tetragonal Sr2Pd4As3 [I-4m2], (100) face, 6.4-Å-thick slab
functional: DFT-LDA
remark: doubtful
density of states within about 0.2 eV of the Fermi level: 0.476 states/eV per atom

monoclinic Ca2Bi3 [C2/m], (010) face, 9.0-Å-thick slab
functional: DFT-LDA
density of states within about 0.2 eV of the Fermi level: 0.509 states/eV per atom

hexagonal Mg6In2Ga [P-62m]
functional: HSE06 hybrid DFT
density of states within about 0.2 eV of the Fermi level: 0.290 states/eV per atom

hexagonal TaTe2 [P-6m2], 2D form, 4 layers thick
functional: rVV10
density of states within about 0.2 eV of the Fermi level: 0.941 states/eV per atom

MoIrAl, (001)-cut slab, thickness ≈ 11 Å, indexed as {10-10} in the underlying hexagonal cell, Ru substituted for the outermost Al
functional: rev-vdW-DF2
density of states within about 0.2 eV of the Fermi level: 1.163 states/eV per atom
spin polarisation near the Fermi level: 1.14 %
largest spin moment on one atom: 0.393 μB

Au4GeBi2 [P21/m], (110) surface, 9.0 Å film
functional: DFT (PBEsol)
density of states within about 0.2 eV of the Fermi level: 0.327 states/eV per atom

tetragonal Nb2PdSi2 [P4/mbm]
functional: WC
density of states within about 0.2 eV of the Fermi level: 0.559 states/eV per atom

tetragonal CaIrCoSi2 [I-4m2]
functional: DFT (PBEsol)
density of states within about 0.2 eV of the Fermi level: 0.343 states/eV per atom
shear modulus (Hill average): 88.25 GPa
Young's modulus (Hill average): 218.4 GPa
elastic constant C11: 257.4 GPa
elastic constant C12: 101.3 GPa
elastic constant C13: 79.54 GPa

hexagonal CuAuO2 [P63/mmc], (10-10) face, 7.7-Å-thick slab
functional: r2SCAN+D4
density of states within about 0.2 eV of the Fermi level: 0.417 states/eV per atom
largest spin moment on one atom: 0.000 μB

TiV6Mo5, (010)-cut slab, ≈13-Å-thick layer, film plane {110} in the underlying cubic frame, outermost V exchanged for W
functional: DFT (PBEsol)
density of states within about 0.2 eV of the Fermi level: 0.901 states/eV per atom

TmPt3 [Pm-3m]
functional: r2SCAN meta-GGA
density of states within about 0.2 eV of the Fermi level: 2.444 states/eV per atom
mean Fermi velocity: 1.338 10⁵ m/s
spin polarisation near the Fermi level: -74.88 %
largest spin moment on one atom: 1.778 μB

ZrTiSi, (001)-cut slab, film thickness ~7 Å, plane indexed on the ordered lattice, Hf replacing the outermost Zr atoms
functional: r2SCAN meta-GGA
density of states within about 0.2 eV of the Fermi level: 0.911 states/eV per atom

L12 PdCu3, (311) face, 6.6-Å-thick slab
functional: r2SCAN meta-GGA
remark: doubtful
density of states within about 0.2 eV of the Fermi level: 0.341 states/eV per atom

tetragonal Sc3Mo4 [I4/mmm], (101) face, 9.4-Å-thick slab
functional: HISS
density of states within about 0.2 eV of the Fermi level: 0.679 states/eV per atom

hexagonal Ni5Al [P-62m], (10-10) face, 14.9-Å-thick slab
functional: DFT (PBEsol)
density of states within about 0.2 eV of the Fermi level: 1.435 states/eV per atom
spin polarisation near the Fermi level: -52.20 %
largest spin moment on one atom: 0.406 μB

tetragonal RuNi4Al5 [P4/m]
functional: HSE06 hybrid DFT
density of states within about 0.2 eV of the Fermi level: 0.316 states/eV per atom

cubic Y6In2C [Fm-3m], (111) face, 11.2-Å-thick slab
functional: DFT (PBEsol)
density of states within about 0.2 eV of the Fermi level: 0.791 states/eV per atom

TaCoNi2, (100)-cut slab, approximately 7 Å thick, with Mn on the outermost Co sites
functional: r2SCAN meta-GGA
density of states within about 0.2 eV of the Fermi level: 0.672 states/eV per atom
spin polarisation near the Fermi level: 2.48 %
largest spin moment on one atom: 4.105 μB

rhombohedral Po, (10-10) face, 8.2-Å-thick slab
functional: TASK
density of states within about 0.2 eV of the Fermi level: 0.196 states/eV per atom

orthorhombic Mg3Pd3Ga2 [Cmcm], (001) face, 19.6-Å-thick slab
functional: r2SCAN meta-GGA
density of states within about 0.2 eV of the Fermi level: 0.319 states/eV per atom

tetragonal Mg4Sc5Rh [P4/mmm]
functional: AM05
remark: doubtful
density of states within about 0.2 eV of the Fermi level: 0.986 states/eV per atom

tetragonal Mg2Rh2Zn [P4/mbm], (101) face, 13.2-Å-thick slab
functional: r2SCAN meta-GGA
remark: doubtful
density of states within about 0.2 eV of the Fermi level: 0.499 states/eV per atom

orthorhombic W4Mo4Cr [Fmmm], (010) face, 9.3-Å-thick slab
functional: r2SCAN meta-GGA
remark: doubtful
density of states within about 0.2 eV of the Fermi level: 0.608 states/eV per atom

tetragonal SrScSn [P4/nmm], (100) face, 11.9-Å-thick slab
functional: WC
density of states within about 0.2 eV of the Fermi level: 1.456 states/eV per atom